| Crystal | Symmetry | Case | Method | Remark | Substitution energy [eV] |
|---|---|---|---|---|---|
| ordered GeS0.25Se0.75 | No. 6 | Cl substituting for S (site 1 of 2), 1 in 4 | r2SCAN | doubtful: it includes the strain energy of another functional's geometry | 0.60 |
| stannite ZnCu2GeS4 | No. 121 | vanadium substituting for Zn, 1 in 4 | PBEsol | doubtful | 0.74 |
| Hg4CdSe3Te2 | No. 5 | Cl substituting for Se (site 1 of 3), 1 in 9 | BEEF-vdW | doubtful: it includes the strain energy of another functional's geometry | -0.48 |
| SnTe | No. 62 | Ge substituting for Sn, 1 in 16 | PET-MAD-S 1.6 (machine-learned potential) | doubtful: it includes the strain energy of another functional's geometry | 0.56 |